When ZnRhLa (Pnma, #62) is calculated with r2SCAN meta-GGA, the crystallographic density D_x is 8.29 g/cm^3, the energy relative to competing phases is 7 meV per atom, the cohesive energy (E_coh) is 4.31 eV/atom and the N(E_F) is 0.487 per eV per atom. We ran DFT (PBE) on Rh2Te (Pnma, #62) and found that its crystallographic density D_x is 10.74 g/cm^3, its energy relative to competing phases is 87 meV per atom, its cohesive energy (E_coh) is 4.75 eV/atom and its N(E_F) is 0.31 per eV per atom. We ran r2SCAN+U+rVV10 on MnPoBr6 (Fdd2, #43) and found that its crystallographic density D_x is 4.83 g/cm^3 and its energy relative to competing phases is -10 meV per atom. When InPt3Cs3 (C2/m, #12) is calculated with DFT (PBE), the crystallographic density D_x is 7.19 g/cm^3, the energy relative to competing phases is 180 meV per atom, the cohesive energy (E_coh) is 3.03 eV/atom and the N(E_F) is 0.41 per eV per atom. When BiZnThN (P4/nmm, #129) is calculated with r2SCAN meta-GGA, the crystallographic density D_x is 9.79 g/cm^3, the energy relative to competing phases is 19 meV per atom and the cohesive energy (E_coh) is 4.66 eV/atom. We ran DFT (PBE) on TaBa2TlO6 (Fm-3m, #225) and found that its crystallographic density D_x is 8.16 g/cm^3, its energy relative to competing phases is -7 meV per atom and its cohesive energy (E_coh) is 5.66 eV/atom. We ran r2SCAN meta-GGA on NbScF6 (Fm-3m, #225) and found that its crystallographic density D_x is 3.05 g/cm^3, its energy relative to competing phases is 91 meV per atom and its cohesive energy (E_coh) is 5.56 eV/atom. When Sn2PbBrF5 (P4mm, #99) is calculated with r2SCAN+rVV10, the crystallographic density D_x is 6.61 g/cm^3, the energy relative to competing phases is 24 meV per atom and the cohesive energy (E_coh) is 4.00 eV/atom. When HfCaSr3O6 (R-3c, #167) is calculated with r2SCAN meta-GGA, the crystallographic density D_x is 5.75 g/cm^3, the energy relative to competing phases is 43 meV per atom and the cohesive energy (E_coh) is 6.09 eV/atom. When SnNa4S4 (P-421c, #114) is calculated with DFT (PBE), the crystallographic density D_x is 2.55 g/cm^3, the energy relative to competing phases is -30 meV per atom and the cohesive energy (E_coh) is 3.17 eV/atom. In experiments on SnNa4S4 (P-421c), the density is 2.637 g/cm³ (tetragonal, calculated from the measured cell, X-ray). When Eu2CCl2 (P-3m1, #164) is calculated with r2SCAN meta-GGA, the crystallographic density D_x is 5.08 g/cm^3, the energy relative to competing phases is 440 meV per atom and the cohesive energy (E_coh) is 4.24 eV/atom. When Fe3Mn3GeP2 (P-6, #174) is calculated with r2SCAN meta-GGA, the crystallographic density D_x is 7.26 g/cm^3, the energy relative to competing phases is -18 meV per atom, the cohesive energy (E_coh) is 4.24 eV/atom and the N(E_F) is 0.27 per eV per atom. We ran r2SCAN+rVV10 on LiAlS2 (R-3m) and found that its crystallographic density D_x is 2.59 g/cm^3, its energy relative to competing phases is 48 meV per atom and its cohesive energy (E_coh) is 4.30 eV/atom. We ran DFT (PBE) on AlAgSiS4 (I-4, #82) and found that its crystallographic density D_x is 3.05 g/cm^3, its energy relative to competing phases is 19 meV per atom and its cohesive energy (E_coh) is 3.96 eV/atom. We ran r2SCAN meta-GGA on Fe2La2P2N (C2/m, #12) and found that its crystallographic density D_x is 6.31 g/cm^3, its energy relative to competing phases is 67 meV per atom, its cohesive energy (E_coh) is 5.22 eV/atom and its N(E_F) is 0.46 per eV per atom. We ran r2SCAN meta-GGA on MgCaRb2H6 (Fm-3m, #225) and found that its crystallographic density D_x is 2.54 g/cm^3, its energy relative to competing phases is 17 meV per atom and its cohesive energy (E_coh) is 2.34 eV/atom.